Calculated properties

| crystal | space group | case | method | harmonic mean of the directional hole effective masses [m₀] |
|---|---|---|---|---|
| GaInSSe | P3m1, trigonal | free-standing 2D crystal, 2-layer | r2SCAN+D3(BJ)-ATM | 3.303 |